Formula & Space group & System & Functional & Result & experiment \\
\hline
LiMgRhSn & F-43m & - & LDA (VWN) & density of states N(E) averaged over approximately E$_F$ ± 0.2 eV 0.412 states/eV per atom; average Fermi velocity 7.771 10⁵ m/s & - \\
ZnCu & Pmma & - & GGA-PBE & density of states N(E) averaged over approximately E$_F$ ± 0.2 eV 0.254 states/eV per atom; average Fermi velocity 11.56 10⁵ m/s & - \\
L12 NbIr$_3$ & - & - & r2SCAN+rVV10 & density of states N(E) averaged over approximately E$_F$ ± 0.2 eV 0.348 states/eV per atom; average Fermi velocity 6.439 10⁵ m/s & - \\
rock salt scandium(III) nitride & No. 225 & at 3 GPa & GGA-PBEsol & density of states N(E) averaged over approximately E$_F$ ± 0.2 eV 0.032 states/eV per atom; shear modulus (VRH average) 172.2 GPa; isotropic Young's modulus in the Voigt–Reuss–Hill (VRH) scheme 412.1 GPa; elastic tensor component C$_{11}$ 457.4 GPa; elastic tensor component C$_{12}$ 110.8 GPa; elastic tensor component C$_{44}$ 171.4 GPa & - \\
TiMo$_3$ & No. 123 & - & DFT-LDA & density of states N(E) averaged over approximately E$_F$ ± 0.2 eV 0.759 states/eV per atom; average Fermi velocity 5.754 10⁵ m/s & - \\
Y$_2$B & No. 166 & on the lattice of Y2C & DFT-LDA & density of states N(E) averaged over approximately E$_F$ ± 0.2 eV 1.632 states/eV per atom; average Fermi velocity 2.089 10⁵ m/s; isotropically averaged Drude plasma energy 3.365 eV; in-plane Drude plasma frequency 3.623 eV; free-carrier plasma energy in the c direction 2.777 eV; directionally averaged resistivity–mean free path product 10.61 10⁻¹⁶ Ω m² & - \\
Ti$_2$CGe MAX phase & No. 194 & at 12 GPa & GGA-PBE & density of states N(E) averaged over approximately E$_F$ ± 0.2 eV 0.359 states/eV per atom & - \\
A15 Mo$_3$Al & - & on the lattice of Mo3Ga & GGA-PBEsol & density of states N(E) averaged over approximately E$_F$ ± 0.2 eV 0.418 states/eV per atom & - \\
perovskite-type ScRh$_3$B & - & - & r2SCAN meta-GGA & density of states N(E) averaged over approximately E$_F$ ± 0.2 eV 0.618 states/eV per atom; isotropically averaged Drude plasma energy 3.705 eV; directionally averaged resistivity–mean free path product 12.31 10⁻¹⁶ Ω m² & - \\
Nb4Al2CN & P-3m1 & - & GGA-PBEsol & density of states N(E) averaged over approximately E$_F$ ± 0.2 eV 0.399 states/eV per atom; shear modulus (VRH average) 102.7 GPa; isotropic Young's modulus in the Voigt–Reuss–Hill (VRH) scheme 259.2 GPa; elastic tensor component C$_{11}$ 286.1 GPa; elastic tensor component C$_{12}$ 74.52 GPa; elastic tensor component C$_{13}$ 162.3 GPa & - \\
platinum (Pt) & No. 225 & +3.6% shear strain between [110] and [001] & GGA-PBE & density of states N(E) averaged over approximately E$_F$ ± 0.2 eV 1.731 states/eV per atom; average Fermi velocity 4.330 10⁵ m/s; isotropically averaged Drude plasma energy 8.874 eV; directionally averaged resistivity–mean free path product 3.599 10⁻¹⁶ Ω m² & unstrained Pt (Fm-3m): plasma energy 6.6 eV (300 K, infrared Drude fit) \\
CdO & Fm-3m & - & PBE+D3 & density of states N(E) averaged over approximately E$_F$ ± 0.2 eV 0.040 states/eV per atom & - \\
yttrium hypocarbide (Y$_2$C) & No. 166 & - & DFT-LDA & density of states N(E) averaged over approximately E$_F$ ± 0.2 eV 0.917 states/eV per atom; average Fermi velocity 2.279 10⁵ m/s & - \\
YC6 & Pm-3m & on the lattice of YB6 & r2SCAN meta-GGA & density of states N(E) averaged over approximately E$_F$ ± 0.2 eV 0.289 states/eV per atom & - \\
CdSnS$_2$ & No. 156 & on the lattice of CdZnS2 & GGA-PBE & density of states N(E) averaged over approximately E$_F$ ± 0.2 eV 0.152 states/eV per atom; average Fermi velocity 3.959 10⁵ m/s & - \\
AgMgPdSn & F-43m & - & r2SCAN meta-GGA & density of states N(E) averaged over approximately E$_F$ ± 0.2 eV 0.240 states/eV per atom; average Fermi velocity 11.66 10⁵ m/s & - \\
vanadium monoarsenide (VAs) & No. 194 & - & GGA-PBEsol & density of states N(E) averaged over approximately E$_F$ ± 0.2 eV 0.651 states/eV per atom; average Fermi velocity 2.205 10⁵ m/s; isotropically averaged Drude plasma energy 2.746 eV; in-plane Drude plasma frequency 2.529 eV; free-carrier plasma energy in the c direction 3.135 eV; directionally averaged resistivity–mean free path product 16.89 10⁻¹⁶ Ω m² & - \\
B2 CoGa & Pm-3m & - & DFT-LDA & density of states N(E) averaged over approximately E$_F$ ± 0.2 eV 0.577 states/eV per atom; average Fermi velocity 2.726 10⁵ m/s; isotropically averaged Drude plasma energy 4.416 eV; directionally averaged resistivity–mean free path product 13.10 10⁻¹⁶ Ω m² & - \\
YP & Fm-3m & - & PBEsol+SOC & density of states N(E) averaged over approximately E$_F$ ± 0.2 eV 0.113 states/eV per atom & - \\
AuCuSn$_2$ & No. 164 & - & GGA-PBEsol & density of states N(E) averaged over approximately E$_F$ ± 0.2 eV 0.321 states/eV per atom; average Fermi velocity 11.32 10⁵ m/s; shear modulus (VRH average) 32.06 GPa; isotropic Young's modulus in the Voigt–Reuss–Hill (VRH) scheme 86.28 GPa; elastic tensor component C$_{11}$ 122.7 GPa; elastic tensor component C$_{12}$ 82.67 GPa & - \\
γ-vanadium dihydride & - & - & GGA-PBEsol & density of states N(E) averaged over approximately E$_F$ ± 0.2 eV 0.453 states/eV per atom; average Fermi velocity 3.555 10⁵ m/s & - \\
LaAl2Ge2 & P-3m1 & +2% uniaxial strain along [0001] & GGA-PBE & density of states N(E) averaged over approximately E$_F$ ± 0.2 eV 0.377 states/eV per atom; strain-induced change in total energy 2.495 meV/atom; uniaxial stress (+ tensile, − compressive) 1.573 GPa & - \\
face-centered cubic elemental rhodium & - & - & SCAN & density of states N(E) averaged over approximately E$_F$ ± 0.2 eV 1.194 states/eV per atom; average Fermi velocity 6.532 10⁵ m/s & - \\
CaCu$_2$Si$_2$ & No. 139 & - & GGA-PBEsol & density of states N(E) averaged over approximately E$_F$ ± 0.2 eV 0.302 states/eV per atom; shear modulus (VRH average) 58.19 GPa; isotropic Young's modulus in the Voigt–Reuss–Hill (VRH) scheme 146.8 GPa; elastic tensor component C$_{11}$ 188.6 GPa; elastic tensor component C$_{12}$ 30.74 GPa; elastic tensor component C$_{13}$ 75.57 GPa & - \\
Li$_2$CuAs & No. 194 & - & optB88-vdW & density of states N(E) averaged over approximately E$_F$ ± 0.2 eV 0.073 states/eV per atom & - \\
NbZrRuC & No. 187 & - & r2SCAN meta-GGA & density of states N(E) averaged over approximately E$_F$ ± 0.2 eV 0.600 states/eV per atom & - \\
Al$_2$Cu & No. 164 & - & DFT-LDA & density of states N(E) averaged over approximately E$_F$ ± 0.2 eV 0.264 states/eV per atom; average Fermi velocity 9.530 10⁵ m/s; isotropically averaged Drude plasma energy 7.746 eV; in-plane Drude plasma frequency 8.359 eV; free-carrier plasma energy in the c direction 6.345 eV; directionally averaged resistivity–mean free path product 9.774 10⁻¹⁶ Ω m² & - \\
columbium (Nb) & No. 229 & at 6 GPa & WC & density of states N(E) averaged over approximately E$_F$ ± 0.2 eV 1.447 states/eV per atom; average Fermi velocity 5.850 10⁵ m/s & - \\
D022 vanadium trialuminide & No. 139 & - & r2SCAN meta-GGA & density of states N(E) averaged over approximately E$_F$ ± 0.2 eV 0.157 states/eV per atom; average Fermi velocity 2.245 10⁵ m/s & - \\
A15 Ta3Au & Pm-3n & - & GGA-PBEsol & density of states N(E) averaged over approximately E$_F$ ± 0.2 eV 1.392 states/eV per atom; shear modulus (VRH average) 75.43 GPa; isotropic Young's modulus in the Voigt–Reuss–Hill (VRH) scheme 203.2 GPa; elastic tensor component C$_{11}$ 423.6 GPa; elastic tensor component C$_{12}$ 119.6 GPa; elastic tensor component C$_{44}$ 45.25 GPa & - \\
B2 ZrRu & No. 221 & - & revPBE+SOC & density of states N(E) averaged over approximately E$_F$ ± 0.2 eV 0.306 states/eV per atom; average Fermi velocity 6.519 10⁵ m/s & - \\
RuMo & No. 166 & on the lattice of RuRh & GGA-PBEsol & density of states N(E) averaged over approximately E$_F$ ± 0.2 eV 0.930 states/eV per atom; average Fermi velocity 6.193 10⁵ m/s; isotropically averaged Drude plasma energy 9.404 eV; in-plane Drude plasma frequency 9.958 eV; free-carrier plasma energy in the c direction 8.184 eV; directionally averaged resistivity–mean free path product 4.349 10⁻¹⁶ Ω m² & - \\